tetragonal SrBe2N2 (strontium beryllium nitride) [I4/mcm, no. 140] by hybrid DFT (HSE06) => theoretical VBM–CBM gap 3.07 eV
Sr18BiV11O48 [Cm] by hybrid DFT (HSE06) => theoretical VBM–CBM gap 4.11 eV
monoclinic Na3Al(HPO4)(PO4)(OH) [C2/m, no. 12] by hybrid DFT (HSE06) => theoretical VBM–CBM gap 6.48 eV
trigonal PdSi9 (palladium silicide) [P-3m1, no. 164] by DFT (r2SCAN) => theoretical VBM–CBM gap 0.00 eV